Computed values

With G0W0 from r2SCAN (with r2SCAN's spin-orbit coupling added), we obtain for ordered Mg₀.₂₅Cd₀.₇₅Te [No. 121] a theoretical least direct gap by G0W0 with spin-orbit coupling of 2.09 eV and a theoretical excess of the least direct gap over the band gap by G0W0 with spin-orbit coupling of 0.00 eV.

With G0W0 from r2SCAN (with r2SCAN's spin-orbit coupling added), we obtain for KBaHgS₂F [No. 59] a theoretical least direct gap by G0W0 with spin-orbit coupling of 2.61 eV and a theoretical excess of the least direct gap over the band gap by G0W0 with spin-orbit coupling of 0.00 eV.

With G0W0 from r2SCAN (with r2SCAN's spin-orbit coupling added), we obtain for CdTe₂ [No. 205] a theoretical least direct gap by G0W0 with spin-orbit coupling of 1.31 eV and a theoretical excess of the least direct gap over the band gap by G0W0 with spin-orbit coupling of 0.26 eV.

With G0W0 from r2SCAN (with r2SCAN's spin-orbit coupling added), we obtain for Cd(OH)F [No. 164] a theoretical least direct gap by G0W0 with spin-orbit coupling of 4.88 eV and a theoretical excess of the least direct gap over the band gap by G0W0 with spin-orbit coupling of 0.00 eV.

With G0W0 from r2SCAN (with r2SCAN's spin-orbit coupling added), we obtain for B2AsP [I-42d] a theoretical least direct gap by G0W0 with spin-orbit coupling of 2.21 eV and a theoretical excess of the least direct gap over the band gap by G0W0 with spin-orbit coupling of 0.20 eV.

With G0W0 from r2SCAN (with r2SCAN's spin-orbit coupling added), we obtain for RbCdAs [No. 129] a theoretical least direct gap by G0W0 with spin-orbit coupling of 0.96 eV and a theoretical excess of the least direct gap over the band gap by G0W0 with spin-orbit coupling of 0.07 eV.

With G0W0 from r2SCAN (with r2SCAN's spin-orbit coupling added), we obtain for LuYO₃ [No. 148] a theoretical least direct gap by G0W0 with spin-orbit coupling of 6.40 eV and a theoretical excess of the least direct gap over the band gap by G0W0 with spin-orbit coupling of 0.02 eV.

With G0W0 from r2SCAN (with r2SCAN's spin-orbit coupling added), we obtain for RbAlO₂ [No. 122] a theoretical least direct gap by G0W0 with spin-orbit coupling of 7.08 eV and a theoretical excess of the least direct gap over the band gap by G0W0 with spin-orbit coupling of 0.00 eV.